Simulation summary

| Crystal | Symmetry | Case | Method | Result |
|---|---|---|---|---|
| Pd3Pt3AlIn | C2/m | - | r2SCAN+D3(BJ) | density of states within about 0.4 eV of the Fermi level 0.693 states/eV per atom; energy of mixing from Pd6AlIn and Pt6AlIn in the Fm-3m structure -5.835 meV/atom |
| TiTa2Mo5 | I4/mmm | neutral tantalum vacancy, 32-atom supercell | r2SCAN+SOC | density of states within about 0.4 eV of the Fermi level 0.810 states/eV per atom |